r2SCAN+SOC run on monoclinic SrCaMgTe3 in C2/c finished: ΔEf = -1.6 eV atom⁻¹
BLYP run on orthorhombic Zr6Cr3Ir2Pt in Cmmm finished: total magnetic moment per atom = 0.2 μB per atom
r2SCAN meta-GGA run on orthorhombic Mo4W3Al in Pmmm, with the lattice vectors of Ta4W3Al finished: mean NN distance = 2.766 angstrom, mean first-shell distance ⟨R⟩ for the Mo site = 2.948 angstrom
DFT (PBEsol) run on hexagonal Y3NiAl5 in P-62m finished: bulk resistivity at room temperature = 25 μΩ-cm